Calculated properties

According to ωB97M-V/SMD//B3LYP-D4, the third intermediate in the aqueous cleavage of the Si-N bond of Si(NHSiH3)2(NH2)-NHSiH3 (a cluster model of silicon nitride) by acid hydrolysis with H3O⁺ (3 further explicit waters, etchant at 1 mol/L, associative path; at this point: adduct) has a Wiberg index of the scissile Si–N bond to the leaving group of 0.72 and a q_IAO(leaving N) of -1.17 e. According to ωB97M-V/SMD//B3LYP-D4, the first TS of aqueous Si–N scission in the silicon nitride cluster model Si(NH2)(OH)2–NH2 by HF with added H3PO4 (3 further explicit waters, etchant at 1 mol/L, its parts already together, associative path; at this point: Si-O forms) has a Wiberg index of the scissile Si–N bond to the leaving group of 0.56, an IAO net charge q(Si) of the central atom of 1.88 e, a q_IAO(leaving N) of -0.79 e and a bond order (Wiberg) of the nascent Si–O bond of 0.11. At the ωB97M-V/SMD//B3LYP-D4 level, the first transition state in the aqueous cleavage of the Si-N bond of Si(OSiH3)2(NH2)-NHSiH3 (a cluster model of silicon oxynitride) by HO2⁻ (keeping its O-O bond) (3 further explicit waters, etchant at 1 mol/L, associative path; at this point: Si-O forms) (remark: the vibrations don't confirm a saddle) shows a Wiberg index of the scissile Si–N bond to the leaving group of 0.78, an IAO net charge q(Si) of the central atom of 1.82 e, a q_IAO(leaving N) of -1.19 e and a bond order (Wiberg) of the nascent Si–O bond of 0.08. At the ωB97M-V/SMD//B3LYP-D4 level, the second transition state in Si-N bond breaking of SiF3-N(CH3)SiH3 (a SiCN cluster) by H3O⁺-driven acid hydrolysis in water (3 further explicit waters, etchant at 1 mol/L, associative path; at this point: H transfer) shows a Wiberg index of the scissile Si–N bond to the leaving group of 0.64, an IAO net charge q(Si) of the central atom of 2.01 e and a q_IAO(leaving N) of -0.94 e. According to ωB97M-V/SMD//B3LYP-D4, the second activated complex formed as HF breaks the Si–N bond of SiF3–NHSi(NH2)3 (a cluster mimicking silicon nitride) in aqueous medium (3 further explicit waters, etchant at 1 mol/L, associative path; at this point: Si-O forms) has a Wiberg index of the scissile Si–N bond to the leaving group of 0.70, an IAO net charge q(Si) of the central atom of 1.98 e, a q_IAO(leaving N) of -1.19 e and a bond order (Wiberg) of the nascent Si–O bond of 0.10. According to ωB97M-V/SMD//B3LYP-D4, intermediate 1 for Si-N scission in Si(NHSiH3)3-NH2 (Si3N4 cluster model) by aqueous NH2O⁻ (3 further explicit waters, etchant at 1 mol/L, associative path; at this point: adduct) has a Wiberg index of the scissile Si–N bond to the leaving group of 0.68. At the ωB97M-V/SMD//B3LYP-D4 level, the intermediate in the aqueous cleavage of the Si-N bond of Si(NH2)2(OH)-NHSiH3 (a cluster model of silicon nitride) by water (no further explicit waters, etchant at 1 mol/L, associative path; at this point: adduct) shows a Wiberg index of the scissile Si–N bond to the leaving group of 0.71, an IAO net charge q(Si) of the central atom of 1.77 e and a q_IAO(leaving N) of -1.19 e. At the ωB97M-V/SMD//B3LYP-D4 level, the first intermediate on the aqueous Si–N cleavage pathway for NH3-assisted water attack on the silicon nitride cluster Si(NHSiH3)2(NH2)-NHSiH3 (3 further explicit waters, etchant at 1 mol/L, associative path; at this point: adduct) shows a Wiberg index of the scissile Si–N bond to the leaving group of 0.72, an IAO net charge q(Si) of the central atom of 1.68 e, a q_IAO(leaving N) of -1.17 e and a Wiberg bond index of the newly formed Si–O bond of 0.45. At the ωB97M-V/SMD//B3LYP-D4 level, the third activated complex of the reaction in which H3PO4 splits the silicon–nitrogen bond of SiF3-N(CH3)SiH3 (a cluster mimicking SiCN) in aqueous solution (3 further explicit waters, etchant at 1 mol/L, associative path; at this point: Si-O forms) shows a Wiberg index of the scissile Si–N bond to the leaving group of 0.48, an IAO net charge q(Si) of the central atom of 1.99 e, a q_IAO(leaving N) of -0.80 e and a bond order (Wiberg) of the nascent Si–O bond of 0.06. At the ωB97M-V/SMD//B3LYP-D4 level, the third intermediate in the aqueous cleavage of the Si-N bond of Si(NH2)3-NH2 (a cluster model of silicon nitride) by F⁻ (4 further explicit waters, etchant at 1 mol/L, associative path; at this point: adduct) shows a Wiberg index of the scissile Si–N bond to the leaving group of 0.42, an IAO net charge q(Si) of the central atom of 1.76 e, a q_IAO(leaving N) of -0.79 e and a Wiberg bond index of the newly formed Si–F bond of 0.47. According to ωB97M-V/SMD//B3LYP-D4, the first intermediate in the aqueous cleavage of the Si-N bond of SiF2-NH in the ring SiF2NH(SiH2NH)2 (a cluster model of silicon nitride) by water (helped by H3PO4) (3 further explicit waters, etchant at 1 mol/L, associative path; at this point: adduct) has a Wiberg index of the scissile Si–N bond to the leaving group of 0.73, an IAO net charge q(Si) of the central atom of 1.88 e, a q_IAO(leaving N) of -1.17 e and a Wiberg bond index of the newly formed Si–O bond of 0.36. At the ωB97M-V/SMD//B3LYP-D4 level, the first transition structure for hydrolytic Si–N bond scission aided by H3PO4 in Si(OH)3-N(CH3)SiH3 (a molecular model of SiCN) in aqueous medium (3 further explicit waters, etchant at 1 mol/L, associative path; at this point: Si-O forms) shows a Wiberg index of the scissile Si–N bond to the leaving group of 0.51, an IAO net charge q(Si) of the central atom of 1.85 e, a q_IAO(leaving N) of -0.80 e and a bond order (Wiberg) of the nascent Si–O bond of 0.21. According to ωB97M-V/SMD//B3LYP-D4, the fifth intermediate in the aqueous cleavage of the Si-N bond of Si(NHSiH3)(NH2)2-NHSiH3 (a cluster model of silicon nitride) by HF2⁻ with NH4⁺ (3 further explicit waters, etchant at 1 mol/L, its parts already together, associative path; at this point: adduct) has a Wiberg index of the scissile Si–N bond to the leaving group of 0.43, an IAO net charge q(Si) of the central atom of 1.79 e and a q_IAO(leaving N) of -0.94 e. According to ωB97M-V/SMD//B3LYP-D4, transition state 2 along the aqueous HF2⁻ + NH4⁺ pathway cleaving Si-N in Si(NHSiH3)2(NH2)-NH2, a cluster representing silicon nitride (3 further explicit waters, etchant at 1 mol/L, its parts already together, associative path; at this point: Si-N breaks) has a Wiberg index of the scissile Si–N bond to the leaving group of 0.14, an IAO net charge q(Si) of the central atom of 1.80 e and a q_IAO(leaving N) of -0.83 e. At the ωB97M-V/SMD//B3LYP-D4 level, the second intermediate in the aqueous cleavage of the Si-N bond of SiF2-NH in the ring SiF2NH(SiH2NH)3 (a cluster model of silicon nitride) by water (3 further explicit waters, in pure water, associative path; at this point: adduct) shows a Wiberg index of the scissile Si–N bond to the leaving group of 0.71, an IAO net charge q(Si) of the central atom of 1.86 e, a q_IAO(leaving N) of -1.19 e and a Wiberg bond index of the newly formed Si–O bond of 0.71. According to ωB97M-V/SMD//B3LYP-D4, the fifth transition state in the aqueous cleavage of the Si-N bond of Si(NH2)F2-NHSiH3 (a cluster model of silicon nitride) by H3PO4 with H3O⁺ (3 further explicit waters, etchant at 1 mol/L, its parts already together, associative path; at this point: Si-N breaks) has a Wiberg index of the scissile Si–N bond to the leaving group of 0.04, an IAO net charge q(Si) of the central atom of 1.97 e and a q_IAO(leaving N) of -1.03 e. According to ωB97M-V/SMD//B3LYP-D4, the fifth intermediate in the aqueous cleavage of the Si-N bond of Si(NH2)3-N(SiH3)2 (a cluster model of silicon nitride) by water (helped by H3PO4) (3 further explicit waters, etchant at 1 mol/L, associative path; at this point: adduct) has a Wiberg index of the scissile Si–N bond to the leaving group of 0.62 and a q_IAO(leaving N) of -1.32 e.